Simulation summary

ZnWTi (P4/nmm, tetragonal) was studied in r2SCAN meta-GGA, where its average Bader volume of Ti equals 10.9 Å³, its average Bader volume of W equals 19.2 Å³ and its average Bader volume of Zn equals 16.9 Å³.